Computed values

formula  space group  theory  result
CuZn2 intermetallic  Cmcm  r2SCAN meta-GGA  stiffness matrix element C11 164 GPa; stiffness matrix element C12 105 GPa; stiffness matrix element C13 82.7 GPa; stiffness matrix element C22 176 GPa; stiffness matrix element C23 77.0 GPa; stiffness matrix element C33 220 GPa
Ba2RhAs (barium rhodium arsenide)  P2_1/m  r²SCAN+rVV10  stiffness matrix element C44 3.2 GPa; stiffness matrix element C55 14.4 GPa; stiffness matrix element C66 5.6 GPa; stiffness matrix element C15 0.5 GPa; stiffness matrix element C25 -1.8 GPa; stiffness matrix element C35 0.6 GPa
ScTa4Fe5 intermetallic  P4/mmm  r2SCAN meta-GGA  stiffness matrix element C11 314 GPa; stiffness matrix element C12 113 GPa; stiffness matrix element C13 109 GPa; stiffness matrix element C33 280 GPa; stiffness matrix element C44 63.3 GPa; stiffness matrix element C66 71.7 GPa
C2H7AgN6O  P2_1/c  r²SCAN+rVV10  stiffness matrix element C44 6.5 GPa; stiffness matrix element C55 31.2 GPa; stiffness matrix element C66 11.0 GPa; stiffness matrix element C15 45.8 GPa; stiffness matrix element C25 2.7 GPa; stiffness matrix element C35 9.8 GPa
yttrium zirconate  C2/m  r2SCAN meta-GGA  stiffness matrix element C46 20.3 GPa
C10H13AgO2S2  P-1  r²SCAN+rVV10  stiffness matrix element C11 21.4 GPa; stiffness matrix element C12 8.0 GPa; stiffness matrix element C13 1.1 GPa; stiffness matrix element C22 15.6 GPa; stiffness matrix element C23 9.3 GPa; stiffness matrix element C33 26.6 GPa
C13H7Cl3O3  P-1  r²SCAN+rVV10  stiffness matrix element C11 23.4 GPa; stiffness matrix element C12 8.7 GPa; stiffness matrix element C13 7.1 GPa; stiffness matrix element C22 17.1 GPa; stiffness matrix element C23 12.3 GPa; stiffness matrix element C33 33.8 GPa
Na2B2O4(OH)4·6H2O  P-1  r²SCAN+rVV10  stiffness matrix element C45 1.6 GPa; stiffness matrix element C46 -1.3 GPa; stiffness matrix element C56 -1.3 GPa